Simulation summary

HfCl4 adsorbed on a full inhibitor layer of (dimethylamino)trimethylsilane (bound by SiMe3(NMe2) + H* → SiC3H9* + C2H7N; 2.8 per nm²) on amorphous SiO2 with 4.1 OH per nm² (1.45 nm² cell) was studied in optB88-vdW//r2SCAN+rVV10 (remark: not checked against measurements; one patch of a glass that a learned potential made; the slab has a lower form), where its adsorption energy of the intact molecule, negative when bound equals -0.66 eV.